DFT results

Formula & Space group & System & Functional & Remark & Theoretical band gap [eV] & observed \\
\hline
monoclinic Zr$_{4}$AsSe$_{5}$ & C2/m, No. 12 & - & HSE12s & - & 0.00 & - \\
Ba2CaB2Se6 & C2/m & - & DFT (PBEsol) & - & 1.57 & - \\
Ca4N2ClI & R-3m & - & HSE12s & - & 3.46 & - \\
orthorhombic CsVO$_{3}$ & Pbcm, No. 57 & - & HSEsol & - & 4.58 & optical gap 3.37 eV (powder, indirect transition, Tauc plot) \\
trigonal BeCdHgS$_{3}$ & P3m1, No. 156 & (11$\bar{2}$0) slab, 3.9 Å thick film & DFT-LDA & - & 2.19 & - \\
monoclinic MnNi$_{2}$S$_{6}$ & C2/m, No. 12 & atomically thin sheet, 2 monolayers & HSE06 hybrid DFT & - & 0.59 & - \\
NiSnBi & R-3m & (11-20) surface, 6.4 Å film & HSE06 hybrid DFT & - & 0.00 & - \\
MgCu2Zn4 & R-3m & (0001) surface, 18.5 Å film & HSE06 hybrid DFT & - & 0.00 & - \\
rhombohedral Ti$_{2}$SnN & R3m, No. 160 & (11$\bar{2}$0) slab, 6.1 Å thick film & HSE06 hybrid DFT & - & 0.00 & - \\
HgZn3STe3 & P3m1 & (11-20) surface, 4.2 Å film & HSE06 hybrid DFT & - & 3.17 & - \\
monoclinic IrInO$_{4}$ & P2/c, No. 13 & - & HISS+SOC & doubtful & 1.75 & - \\
tetragonal CaY$_{2}$Ru & P4/mmm, No. 123 & (110) slab, 9.6 Å thick film & HISS & - & 0.00 & - \\
V3W3Ge2 & R32 & (10-10) surface, 9.8 Å film & HSE06 hybrid DFT & - & 0.00 & - \\
triclinic NiPtCu$_{12}$ & P$\bar{1}$, No. 2 & - & DFT (PBEsol) & - & 0.00 & - \\
orthorhombic MgCdSSe & Pmn2$_{1}$, No. 31 & - & TASK & - & 3.15 & - \\
tetragonal HfNb$_{2}$VC$_{4}$ & I4/mmm, No. 139 & (100) slab, 11.1 Å thick film & rev-vdW-DF2 & - & 0.00 & - \\